{"formula": "Al3Hf", "sg": "I4/mmm", "case": "added Cl atom, having taken the site of one Al, which it pushed off, D022 structure", "xc": "RPBE", "remark": "not checked against measurements; may not be converged with the cell's size", "formation energy relative to the most stable Cl site in the extreme Al-rich limit, where a native defect has zero formation energy [eV]": 1.19, "formation energy relative to the most stable Cl site in the extreme Hf-rich limit, where a native defect has zero formation energy [eV]": 1.25, "ΔE_f relative to the most stable Cl site (midpoint chemical potentials) [eV]": 0.89}